Q: What does DFT-r2SCAN give for hexagonal MnIr2B3 [P-62m]?
A: The volume per atom is 9.9 Å³ per atom.